Computed values

formula & space group & system & functional & remark & result \\
\hline
rhombohedral VGaC2 & R3m & neutral vacant carbon site (next to 1 Ga and 3 V), 28-atom supercell & DFT (PBE) & - & net spin magnetisation per cell 1.985 μB; maximum local spin moment 0.385 μB \\
rhombohedral ordered Mg0.5Hg0.5S & R3m & nitrogen replacing sulfur (next to 1 Hg and 3 Mg), +1.5% biaxial strain in the (0001) plane (cubic {111}), 25% N substitution & AM05 & doubtful: differences from other cells or methods may come from unequal k-meshes, smearings or other settings & maximum local spin moment 0.771 μB \\